Calculated properties

Formula; System; Theory; Remark; Result
gaseous GeEtCl; name: chloro(ethyl)germanium; binary-encounter-Bethe (BEB) theory on G0W0 levels//ωB97X-D3(BJ); not checked against measurements; "total cross section for ionization by electron impact at 70 eV 13.5 Å²; total cross section for ionization by electron impact at 100 eV 12.7 Å²; total cross section for ionization by electron impact at 200 eV 9.64 Å²; total cross section for ionization by electron impact at 500 eV 5.45 Å²; total cross section for ionization by electron impact at 1000 eV 3.25 Å²"
self-trapped holes (a peroxide at charge +2) in amorphous In-Ga-Zn oxide (In:Ga:Zn = 2:3:1); on atoms within a few Å of an O site at the valence band maximum (originally O–Ga 1.90 Å, O–Zn 1.96 Å, O–In 2.09 Å), in the n-type limit (E_F = CBM), versus the perfect film; r2SCAN meta-GGA; "a learned potential made the glass; not checked against measurements, and a related check on crystals missed; one site in one model"; defect formation energy E^f[X^q] for q = +2 2.71 eV